[hybrid DFT (HSE06)] C4H12CuN10O8 (space group #14): calculated band gap = 2.80 eV